Computed values

According to r²SCAN+rVV10, the short-circuited Mo(110)/Pca2_1-Hf0.5Zr0.5O2(001)/Mo(110) heterostructure (8 cation planes thick, ordered alloy, bcc Mo strained to fit the film, abrupt single-domain model, polarization counted from cubic fluorite, polarized from bottom to top, one added H atom between cation planes 6 and 7 from the bottom, one per 79 Å², neutral cell, planes counted from the interface the polarization points away from) (remark: not checked against measurements) has a mean cation Bader charge in cation plane 1 of 2.44 e, a mean cation Bader charge in cation plane 2 of 2.67 e, a mean cation Bader charge in cation plane 3 of 2.67 e, a mean cation Bader charge in cation plane 4 of 2.67 e, a mean cation Bader charge in cation plane 5 of 2.67 e and a mean cation Bader charge in cation plane 6 of 2.67 e.